With DD-PBE0 on HSE06 geometries, we obtain for a Tc-for-Hf substitution in monoclinic hafnium(IV) oxide (charge +2, spin 1/2, about C1 symmetry, nucleus: Hf with 7 O at 2.02 to 2.27 Å, 3.32 Å from the atom with the most spin) a net spin on the atom (in its Voronoi cell) of 0.001 electrons.